First-principles data

DFT (r2SCAN) gives Ta2VRh5 (space group Pbam) an occupation n_5d per Ta atom of 3.8, a barycentre of the filled part of the Ta 5d band referenced to the Fermi energy of -3.39 eV, an occupation n_3d per V atom of 3.7, a barycentre of the filled part of the V 3d band referenced to the Fermi energy of -2.01 eV, an occupation n_4d per Rh atom of 8.2 and a barycentre of the filled part of the Rh 4d band referenced to the Fermi energy of -3.22 eV.
DFT (r2SCAN) gives CuPtLa (space group P-6m2, No. 187) an occupation n_5d per La atom of 2.1, a barycentre of the filled part of the La 5d band referenced to the Fermi energy of -2.95 eV, an occupation n_4f per La atom of 0.2, a barycentre of the filled part of the La 4f band referenced to the Fermi energy of -2.46 eV, an occupation n_5d per Pt atom of 9.1 and a barycentre of the filled part of the Pt 5d band referenced to the Fermi energy of -3.36 eV.
r2SCAN+rVV10 gives Hg2Rb3Cl5F2 (space group I4/mmm, No. 139) an occupation n_4p per Rb atom of 6.0, a centroid of the occupied Rb 4p PDOS (E_VBM = 0) of -9.48 eV, an occupation n_5d per Hg atom of 9.9, a centroid of the occupied Hg 5d PDOS (E_VBM = 0) of -5.52 eV, an occupation n_3p per Cl atom of 5.7 and a centroid of the occupied Cl 3p PDOS (E_VBM = 0) of -2.04 eV.
DFT (r2SCAN) predicts that Rb2BaSnO4 (space group I-4) has an occupation n_4p per Rb atom of 6.0, a centroid of the occupied Rb 4p PDOS (E_VBM = 0) of -9.60 eV, an occupation n_5p per Ba atom of 5.9, a centroid of the occupied Ba 5p PDOS (E_VBM = 0) of -10.25 eV, an occupation n_5s per Sn atom of 0.7 and a centroid of the occupied Sn 5s PDOS (E_VBM = 0) of -4.76 eV.
DFT (r2SCAN) predicts that La10Ge4N3 (space group I4/mmm, No. 139) has an occupation n_4p per Ge atom of 3.1, a barycentre of the filled part of the Ge 4p band referenced to the Fermi energy of -1.84 eV, an occupation n_2p per N atom of 3.8 and a barycentre of the filled part of the N 2p band referenced to the Fermi energy of -3.37 eV.
DFT (r2SCAN) gives Rh5WTi6 (space group Cmmm, No. 65) an occupation n_3d per Ti atom of 2.8, a barycentre of the filled part of the Ti 3d band referenced to the Fermi energy of -2.74 eV, an occupation n_5d per W atom of 5.3, a barycentre of the filled part of the W 5d band referenced to the Fermi energy of -2.26 eV, an occupation n_4d per Rh atom of 8.3 and a barycentre of the filled part of the Rh 4d band referenced to the Fermi energy of -3.65 eV.
r2SCAN+rVV10 predicts that TlPbCuBr4 (space group P21/m) has an occupation n_6s per Tl atom of 2.0, a centroid of the occupied Tl 6s PDOS (E_VBM = 0) of -4.69 eV, an occupation n_6p per Tl atom of 0.8, an occupation n_6s per Pb atom of 2.0, a centroid of the occupied Pb 6s PDOS (E_VBM = 0) of -7.79 eV and an occupation n_6p per Pb atom of 1.4.
DFT (r2SCAN) predicts that In5CuNiLa (space group Imm2, No. 44) has an occupation n_3d per Cu atom of 9.7, a barycentre of the filled part of the Cu 3d band referenced to the Fermi energy of -3.56 eV, an occupation n_5s per In atom of 1.1, a barycentre of the filled part of the In 5s band referenced to the Fermi energy of -5.94 eV, an occupation n_5p per In atom of 2.2 and a barycentre of the filled part of the In 5p band referenced to the Fermi energy of -3.49 eV.
DFT (r2SCAN) predicts that AgCoLa4 (space group C2/c, No. 15) has an occupation n_5d per La atom of 2.3, a barycentre of the filled part of the La 5d band referenced to the Fermi energy of -1.33 eV, an occupation n_4f per La atom of 0.1, a barycentre of the filled part of the La 4f band referenced to the Fermi energy of -1.18 eV, an occupation n_3d per Co atom of 7.8 and a barycentre of the filled part of the Co 3d band referenced to the Fermi energy of -1.83 eV.
DFT (r2SCAN) gives Al9Cu2Ba (space group I41/amd, No. 141) an occupation n_5p per Ba atom of 5.9, a barycentre of the filled part of the Ba 5p band referenced to the Fermi energy of -13.62 eV, an occupation n_3d per Cu atom of 9.7, a barycentre of the filled part of the Cu 3d band referenced to the Fermi energy of -4.18 eV, an occupation n_3p per Al atom of 2.3 and a barycentre of the filled part of the Al 3p band referenced to the Fermi energy of -4.12 eV.
DFT (r2SCAN) predicts that InAu4Sr2Si3 (space group P-4m2, No. 115) has an occupation n_5d per Au atom of 9.6, a barycentre of the filled part of the Au 5d band referenced to the Fermi energy of -5.32 eV, an occupation n_5s per In atom of 1.3, a barycentre of the filled part of the In 5s band referenced to the Fermi energy of -5.80 eV, an occupation n_5p per In atom of 2.4 and a barycentre of the filled part of the In 5p band referenced to the Fermi energy of -3.44 eV.
DFT (r2SCAN) gives La3NaSiS7 (space group P63, No. 173) an occupation n_5d per La atom of 1.7, an occupation n_4f per La atom of 0.2, a centroid of the occupied La 4f PDOS (E_VBM = 0) of -1.24 eV, an occupation n_3p per Si atom of 2.2, an occupation n_3p per S atom of 4.8 and a centroid of the occupied S 3p PDOS (E_VBM = 0) of -1.85 eV.
DFT (r2SCAN) predicts that ZrPt2Ba3O9 (space group P63/mmc, No. 194) has an occupation n_5p per Ba atom of 5.9, a centroid of the occupied Ba 5p PDOS (E_VBM = 0) of -11.65 eV, an occupation n_5d per Pt atom of 7.6, a centroid of the occupied Pt 5d PDOS (E_VBM = 0) of -3.97 eV, an occupation n_4d per Zr atom of 1.9 and a centroid of the occupied Zr 4d PDOS (E_VBM = 0) of -3.96 eV.
r2SCAN+U gives Fe2ZnBa2F14 (space group Pc, No. 7) an occupation n_5p per Ba atom of 6.0, a centroid of the occupied Ba 5p PDOS (E_VBM = 0) of -9.20 eV, an occupation n_3d per Zn atom of 9.9, a centroid of the occupied Zn 3d PDOS (E_VBM = 0) of -3.56 eV, an occupation n_3d per Fe atom of 5.5 and a centroid of the occupied Fe 3d PDOS (E_VBM = 0) of -5.36 eV.
DFT (r2SCAN) gives ZnMgBaO3 (space group Cmcm, No. 63) an occupation n_5p per Ba atom of 5.9, a centroid of the occupied Ba 5p PDOS (E_VBM = 0) of -12.08 eV, an occupation n_3d per Zn atom of 9.9, a centroid of the occupied Zn 3d PDOS (E_VBM = 0) of -5.03 eV, an occupation n_2p per O atom of 5.4 and a centroid of the occupied O 2p PDOS (E_VBM = 0) of -2.42 eV.
DFT (r2SCAN) predicts that GaAgY (space group C2/m, No. 12) has an occupation n_4p per Ga atom of 2.6 and a barycentre of the filled part of the Ga 4p band referenced to the Fermi energy of -2.34 eV.
DFT (r2SCAN) predicts that Y8P3NSe3 (space group R-3m, No. 166) has an occupation n_4p per Se atom of 4.6 and a barycentre of the filled part of the Se 4p band referenced to the Fermi energy of -4.72 eV.
DFT (r2SCAN) predicts that In2TiZr9 (space group P4/mmm, No. 123) has an occupation n_4d per Zr atom of 3.1, a barycentre of the filled part of the Zr 4d band referenced to the Fermi energy of -1.42 eV, an occupation n_3d per Ti atom of 2.7, a barycentre of the filled part of the Ti 3d band referenced to the Fermi energy of -1.14 eV, an occupation n_5s per In atom of 1.1 and a barycentre of the filled part of the In 5s band referenced to the Fermi energy of -6.28 eV.
DFT (r2SCAN) predicts that CaLa2Pt9 (space group R-3m) has an occupation n_5d per La atom of 2.2, a barycentre of the filled part of the La 5d band referenced to the Fermi energy of -3.51 eV, an occupation n_4f per La atom of 0.2, a barycentre of the filled part of the La 4f band referenced to the Fermi energy of -2.60 eV, an occupation n_5d per Pt atom of 9.0 and a barycentre of the filled part of the Pt 5d band referenced to the Fermi energy of -3.40 eV.
DFT (r2SCAN) gives Ga2GeV12S24 (space group Imm2) an occupation n_4s per Ga atom of 1.0, a centroid of the occupied Ga 4s PDOS (E_VBM = 0) of -8.68 eV, an occupation n_4p per Ga atom of 1.7, an occupation n_4s per Ge atom of 1.3, a centroid of the occupied Ge 4s PDOS (E_VBM = 0) of -11.12 eV and an occupation n_4p per Ge atom of 2.1.
DFT (r2SCAN) gives Ga2InSc2 (space group P4/mbm, No. 127) an occupation n_4s per Ga atom of 1.1, a barycentre of the filled part of the Ga 4s band referenced to the Fermi energy of -6.78 eV, an occupation n_4p per Ga atom of 2.5 and a barycentre of the filled part of the Ga 4p band referenced to the Fermi energy of -2.74 eV.
DFT (r2SCAN) gives Al3PdLa (space group Pnma, No. 62) an occupation n_3p per Al atom of 2.1 and a barycentre of the filled part of the Al 3p band referenced to the Fermi energy of -2.91 eV.
DFT (r2SCAN) predicts that TcSr3O6 (space group P21/c, No. 14) has an occupation n_4d per Tc atom of 4.3, a barycentre of the filled part of the Tc 4d band referenced to the Fermi energy of -5.51 eV, an occupation n_2p per O atom of 5.1 and a barycentre of the filled part of the O 2p band referenced to the Fermi energy of -3.33 eV.
DFT (r2SCAN) predicts that ZnNbSc2 (space group P4/mmm, No. 123) has an occupation n_3d per Sc atom of 2.0, a barycentre of the filled part of the Sc 3d band referenced to the Fermi energy of -1.45 eV, an occupation n_4d per Nb atom of 4.4, a barycentre of the filled part of the Nb 4d band referenced to the Fermi energy of -1.44 eV, an occupation n_3d per Zn atom of 9.9 and a barycentre of the filled part of the Zn 3d band referenced to the Fermi energy of -7.35 eV.